First-principles data

Sn4Zn4Te3Se5 (Cmm2), Cmm2 order with 25% unlike pairs by vdW-DF (remark: doubtful: it includes the strain energy of another functional's geometry) → energy measured from that of the Cmm2 ordering with an unlike-pair fraction of 58% 3.116 meV/atom